Calculated properties

Formula & Symmetry & Case & Functional & Formation enthalpy [eV per atom] \\
\hline
Cs2NiO3 & Cmcm & no spin & r²SCAN & -1.28 \\